DFT results

Calculations on C19H16O2 (P-1, no. 2) with r2SCAN+rVV10 yield an energy separation ΔE to the next valence band of 0.04 eV.
With r2SCAN+rVV10, we obtain for K3LaP2S8 (P21/c, no. 14) an energy separation ΔE to the next valence band of 0.00 eV.